DFT results

* GaBP₂ (No. 115): r2SCAN+rVV10 conduction-band effective mass 0.26 m0
* 2H-WS₂, -1.5% equibiaxial strain in (0001): optB88-vdW conduction-band effective mass 0.53 m0
* GeO₂ (No. 141): PBEsol formation energy per atom -1.72 eV per atom [measured: GeO2 (phase not stated): formation enthalpy = -580 kJ/mol (298 K)]
* Cs2MgH2F2 (I4/mmm), -1.5% uniaxial strain along [001]: LDA strain energy Es 0.545 meV/atom, uniaxial normal stress (compression negative) -0.696 GPa
* ordered CsBaCl₂.₅Br₀.₅ (No. 65): AM05 (remark: doubtful) directionally averaged hole effective mass (harmonic mean) 2.574 m0
* HfNb7N8 (P2/m): PBE electronic density of states near the Fermi level (within about 0.4 eV) 0.404 states/eV per atom
* WNb2C3 (P-3m1), at 5 GPa: LDA (VWN) electronic density of states near the Fermi level (within about 0.2 eV) 0.405 states/eV per atom
* SnPt₃ (No. 221), same cell size and shape as VPt₃: PBEsol mean nearest-neighbour distance 2.735 Å, average Sn-site bond length (12 nearest neighbors) 2.735 Å
* ordered Sn₀.₇₅Ge₀.₂₅Se (No. 6), +0.5% equibiaxial strain in (001): rev-vdW-DF2 average volume per atom 26.5 Å³ per atom
* LaPdInO4 (I4mm): r2SCAN (remark: doubtful) electronic density of states near the Fermi level (within about 0.2 eV) 0.058 states/eV per atom
* Sc₅AlN₆ (No. 12): PET-MAD-S 1.6+D3(BJ) (machine-learned potential) formation energy per atom -2.14 eV per atom
* B₅Sb₃As₂ (No. 44): PET-OMat-S (machine-learned potential) θD^el 512.3 K
* BeZnS₂ (No. 122): PBE calculated min. direct gap 3.223 eV
* SrSnCO (No. 156): PBEsol (remark: without LO-TO splitting) highest optical phonon frequency at Γ 517 cm-1
* La₂Pd₃IrPb₄ (No. 99): PET-MAD-S 1.6 (machine-learned potential) formation energy per atom -0.52 eV per atom
* InGaZnO4 (R3m), +2.4% biaxial strain in the (0001) plane: HSE06 calculated electronic band gap 2.67 eV [measured: unstrained InGaZnO4 (phase not stated): band gap = 3.4 eV]